First-principles data

Compound; Symmetry; Case; Functional; Remark; Only stable charge [e]
rutile MgF2; P42/mnm; Sr on Mg's site; r2SCAN with HSE06 band edges; -; 0.00
B-Nb2O5; C2/c; Ta on Nb's site; HSE06 hybrid DFT; a further charge may be stable; 0.00